Formula; Symmetry; Theory; Result
Ta5W(100) slab; C2/m, monoclinic; r2SCAN+rVV10; work function Φ 4.0 eV
Hf4ZrN5; R-3m; r2SCAN meta-GGA; ΔH_f -1.9 eV/atom
SrZnOTe; P63mc; r2SCAN+rVV10; magnetic moment 0.0 Bohr magnetons per atom
epsilon-tantalum(III) nitride; P-62m, hexagonal; revTPSS; magnetic moment 0.0 Bohr magnetons per atom